When an isolated Co adatom on the bare ZrN(100) surface is calculated with r2SCAN+rVV10 (remark: this method missed its lab check on barriers; the program warned about an electronic state), the hopping diffusion barrier in the easiest direction is 0.538 eV.
When a Ga atom (with a share of the trapped electrons; neighbours O at 1.87, 1.91 and 1.98 Å; nearest metal In at 2.68 Å; 1.53 Å from the defect) at an O vacancy (charge 0; the missing O was bonded to 2 In, 1 Ga and 1 Zn; nearest metals Ga at 1.5 Å, In at 2.1 Å, In at 2.6 Å, Zn at 2.9 Å and Zn at 3.0 Å) in amorphous In-Ga-Zn oxide (In:Ga:Zn = 3:2:1) is calculated with r2SCAN (remark: such values missed their lab check; a learned potential made the glass), the quadrupole coupling C_Q of ⁷¹Ga is 21.1 MHz and the field-gradient asymmetry η is 0.46.